Crystal; Space group; Method; Result; experimental value
Pb3SnS3I2; P3m1; r²SCAN+rVV10, averaged at 300 K; average effective mass of holes 0.26 m_0; -
Na3Ge3AsP2; R3m; r²SCAN, averaged at 300 K; average effective mass of holes 0.461 m_0; -
monoclinic Ca6Ge2Se3S5; No. 8; a calculation of effective masses (r²SCAN on HSE06's structure, without spin-orbit coupling); "average effective mass of holes 0.24 m_0; electron density-of-states effective mass 0.34 m_0; minimum directional electron effective mass 0.18 m_0; electron effective mass in the heaviest direction 1.01 m_0; energy separation to the next conduction band at the CBM 0.10 eV; hole density-of-states effective mass 0.22 m_0"; -
tetragonal Mg4ZnO5; No. 139; r²SCAN, averaged at 300 K; average effective mass of holes 0.87 m_0; -
NaGeP; R3m; PBE, averaged at 300 K; average effective mass of holes 0.45 m_0; -
orthorhombic Pb2GaNbO6; No. 38; r²SCAN, averaged at 300 K; average effective mass of holes 0.66 m_0; -
rhombohedral lithium antimonate (LiSbO3); No. 161; a calculation of effective masses (r²SCAN on HSE06's structure, without spin-orbit coupling); "average effective mass of holes 2.90 m_0; electron density-of-states effective mass 0.48 m_0; minimum directional electron effective mass 0.39 m_0; electron effective mass in the heaviest direction 0.55 m_0; energy separation to the next conduction band at the CBM 4.93 eV; hole density-of-states effective mass 8.56 m_0"; -
cubic Cs2GaSbCl6; No. 225; r²SCAN+rVV10, averaged at 300 K; average effective mass of holes 0.07 m_0; -
hexagonal zinc indium selenide (ZnIn2Se4); No. 186; a calculation of effective masses (r²SCAN on HSE06+D3's structure, without spin-orbit coupling); "average effective mass of holes 0.76 m_0; electron density-of-states effective mass 0.10 m_0; minimum directional electron effective mass 0.11 m_0; electron effective mass in the heaviest direction 0.11 m_0; energy separation to the next conduction band at the CBM 0.85 eV; hole density-of-states effective mass 2.21 m_0"; -
orthorhombic GeSiAsH; No. 62; r²SCAN+D4, averaged at 300 K; average effective mass of holes 0.32 m_0; -
trigonal Mg2ZnO3; No. 164; a calculation of effective masses (r²SCAN on HSE06's structure, without spin-orbit coupling); "average effective mass of holes 2.73 m_0; electron density-of-states effective mass 0.34 m_0; minimum directional electron effective mass 0.34 m_0; electron effective mass in the heaviest direction 0.35 m_0; energy separation to the next conduction band at the CBM 3.47 eV; hole density-of-states effective mass 4.50 m_0"; -
alpha-manganese sulfide; -; r²SCAN, averaged at 300 K; average effective mass of holes 0.44 m_0; -
tetragonal chalcocite (copper(I) sulfide); -; r²SCAN, averaged at 300 K; average effective mass of holes 1.81 m_0; Cu2S (chalcocite, P21/c): hole mass = 1.5 m_e (approximate)
rhombohedral SrSb2S4; No. 166; r²SCAN+rVV10, averaged at 300 K; average effective mass of holes 1.74 m_0; -
monoclinic NbTe4I; No. 12; r²SCAN+D4, averaged at 300 K; average effective mass of holes 0.56 m_0; -
orthorhombic indium(I) bromide (InBr); No. 63; r²SCAN+rVV10, averaged at 300 K; average effective mass of holes 0.30 m_0; -